formula  space group  case  method  remark  result  lab value
bcc iron  -  -  DFT (r2SCAN)  -  elongation of the equilibrium crystal habit 1; flatness of the Wulff construction 1; average surface energy γ_avg of the Wulff particle 2.53 J/m²; energy of formation for a particle 5 nanometres in size 0.227 eV per atom; sphericity Ψ of the equilibrium particle shape 0.98  mean surface energy = 1.95 J/m²
O16RbV7  #1  -  DFT (r2SCAN)  -  crystal density 3.40 g/cm³; energy above the convex hull of competing phases 53 meV/atom; E_coh per atom 5.82 eV per atom; density of states at the Fermi level 0.23 per eV per atom  -
CoAs  Pnma  (001) surface  DFT (r2SCAN)  -  surface energy per unit area 1.1 J/m²  -
La3Si(170)  #63  -  DFT (r2SCAN)  -  work function 3.3 eV  -
LiBC (lithium borocarbide)  #127  -  DFT (r2SCAN)  -  atomic volume 9 Å³ per atom  -
S16Ta9  #164  -  r2SCAN+rVV10  -  magnetization M 0.0 μ_B/atom  -
AsCu3MoSe3  #8  -  DFT (r2SCAN)  -  compression modulus 44 GPa  -
Cd3Te4Zn  #186  -  r2SCAN+rVV10  -  magnetization M 0.0 μ_B/atom  -
Y5Sn3  P63/mcm  (0001) surface  DFT (r2SCAN)  -  adsorption energy of the undissociated CH4 molecule with the r²SCAN meta-GGA -0.32 eV  -
Cu2Ga2S3Se  #5  -  hybrid DFT (HSE06)  -  atomic volume 20 Å³ per atom  -
Tl(OH)F2·H2O(31-1)  #8  -  r2SCAN+rVV10  -  surface energy per unit area 0.6 J/m²  -
Sc4Ag2GaAl  P4/mmm  (112) surface  DFT (r2SCAN)  -  surface energy per unit area 1.3 J/m²  -
BiSb2SrTh2  #164  -  r2SCAN+rVV10  -  shear elastic modulus 32 GPa; modulus of elasticity in tension 82 GPa  -
Bi3Nb12O36Ru  #6  -  DFT (r2SCAN)  -  atomic volume 13 Å³ per atom  -
Ir2O9Sr3  #167  -  a search for hops corrected in HSE06 (with a learned potential, which alone relaxed some or all structures)  here with no correction for the supercell's size  HSE06 diffusion barrier for interstitial copper along the most favourable path 0.38 eV  -
BaTeO3 (barium tellurite)  #11  -  DFT (r2SCAN)  -  STH binding energy 0.49 eV; self-trapped hole (STH) level above E_v 1.56 eV  -
S7Se7Ta8  #146  -  r2SCAN+rVV10  -  E_f -1.1 eV per atom  -
MoSeS (molybdenum sulfide selenide)  #164  -  r2SCAN+rVV10  -  magnetization M 0.0 μ_B/atom  -
scheelite SrWO4  I41/a  -  r2SCAN+U  -  crystal density 6.33 g/cm³; energy above the convex hull of competing phases -115 meV/atom  density = 6.35 g/cm³ (scheelite, calculated from X-ray cell)
AlCLi  #166  -  RPA on RPBE's orbitals, for r2SCAN+rVV10's lowest face  -  surface energy in the random phase approximation 0.58 J/m²  -
BaGa2Mg2N4  #83  -  r2SCAN+rVV10  -  calculated E_g 2.2 eV  -
Mo11W5  #6  -  DFT (r2SCAN)  -  crystal density 13.04 g/cm³; energy above the convex hull of competing phases 4 meV/atom; E_coh per atom 6.36 eV per atom; density of states at the Fermi level 0.53 per eV per atom  -
ErPt2 Laves phase  -  -  DFT (r2SCAN)  -  compression modulus 186 GPa  -
B3NPbScYZr  #187  -  DFT (r2SCAN)  -  E_f -1.0 eV per atom  -
Al3As3MgTe  #26  -  DFT (r2SCAN)  -  crystal density 3.76 g/cm³; energy above the convex hull of competing phases 70 meV/atom; E_coh per atom 3.59 eV per atom  -
AgCFeO6Se  #146  -  r2SCAN+U  -  magnetization M 0.0 μ_B/atom  -
MoNb2O8  #63  -  hybrid DFT (HSE06)  -  calculated direct band gap 2.35 eV; calculated E_g (with SOC) 2.34 eV  -
Al3Pt2(11-20)  #164  -  DFT (r2SCAN)  -  surface energy per unit area 1.6 J/m²  -
Cu4Dy2Na2S9Sc2(001)  #12  another cut  DFT (r2SCAN)  -  surface energy per unit area 0.5 J/m²  -
MgCrO4 (magnesium chromate)  #62  -  NEVPT2  -  E(³T_2) of Ni²⁺ 0.97 eV; ³T1(F) crystal-field transition energy of divalent nickel 1.72 eV; Ni²⁺ ³T_1(P) band position 3.34 eV  -
In10Li2MgSe18Te4Zn5  #5  -  hybrid DFT (HSE06)  -  calculated E_g 1.8 eV  -
GeSi2O6  C2/c  (110) surface  DFT (r2SCAN)  -  surface energy per unit area 0.7 J/m²  -